free-standing (010) nanosheet of β-Ga2O3 (C2/m) containing 10 layers of cations, Miller indices referred to a 12.2 × 3.0 × 5.8 Å cell, 4 H2O adsorbed per 69 Å² surface cell on each side
functional: r²SCAN on r²SCAN+rVV10 geometries
remark: not checked against measurements
energy relative to the bulk β (C2/m) phase and free H2O at 0 K: 7.6 meV per cation